HISS gives Zn2BiSbO6 in R-3 (remark: without LO-TO splitting) a maximum zone-center phonon frequency (no LO-TO splitting) of 717 cm⁻¹.

BEEF-vdW predicts that ordered CdS0.2Se0.8 in I4/mmm, No. 139 has an average volume per atom of 23.8 Å3/atom.